* InGaZnO4 (amorphous, quench rate = 3 K/ps), Ga atom (bonded to 4 O; 2.37 Å from the defect) at interstitial H (charge -1; as a hydroxyl; nearest metals Ga at 2.4 Å, Zn at 2.5 Å, Zn at 2.9 Å, Zn at 2.9 Å and Ga at 3.1 Å): HSE06 on r²SCAN geometries (remark: such values missed their lab check; a learned potential made the glass; metals trap two of the electrons, and in HSE06 such forms are almost never as stable as charge +1) NQCC C_Q for Ga-71 -17.7 MHz